Calculated properties

Compound & Symmetry & System & Functional & Remark & Result \\
\hline
Sn24CuPb7Te32 & R3m & - & r2SCAN meta-GGA & - & net magnetic moment 0.00 μB/atom \\
CsBr2F & P4/mmm & - & HSE06+D3 & - & formation energy -1.46 eV/atom \\
Al2InAs3 & Cc & C-for-As substitution & a hydrogen-like model (on r2SCAN+rVV10's band mass) & a hydrogen-like estimate & depth of C's deepest level 0.04 eV; C's acceptor level above the valence-band top 0.04 eV \\
TlYB2O6 & R-3 & (10-14) surface & r2SCAN meta-GGA & - & ionization energy 6.65 eV \\
Pd9Ba2Sb3 & C2/c & - & DFT (PBEsol) & - & density 9.72 g/cm³; energy above competing phases 18 meV/atom; states at Fermi level 0.52 per eV per atom \\
FeSrNaF6 & P2_12_12_1 & (012) surface & DFT (PBEsol) & - & surface energy 0.44 J/m2 \\
AlNbNi2 & Fm-3m & - & r2SCAN meta-GGA & - & density 7.49 g/cm³; energy above competing phases 19 meV/atom; cohesive energy 5.28 eV/atom; states at Fermi level 0.54 per eV per atom \\
D023 hafnium trialuminide & I4/mmm & elements: metals & DFT (PBEsol) & - & energy of the cheapest swap of two unlike atoms 2.07 eV \\
FeB-type TiSi & Pnma & (210) surface & RPBE & on (210), next to Si and Ti & barrier to splitting gaseous CO in RPBE 0.94 eV; barrier to splitting adsorbed CO in RPBE 1.89 eV; transition-state energy for splitting CO in RPBE 0.94 eV; energy of CO's fragments side by side in RPBE -0.84 eV \\
Nb3C & Pmmn & As in an interstitial position & r2SCAN meta-GGA & - & volume that one added As atom takes up 22.3 Å³; change of the cell's net moment with one As atom added 0.00 μB \\
Ga2GeTe & I-42d & carriers: electrons & HSE06 with spin-orbit coupling where it matters, at 300 K & - & density-of-states mass of the electrons in HSE06 0.06 mₑ \\
InGa2N3 & Cmc21 & neutral Ga vacancy & r2SCAN meta-GGA & - & change of the net moment by a vacancy 3 μB \\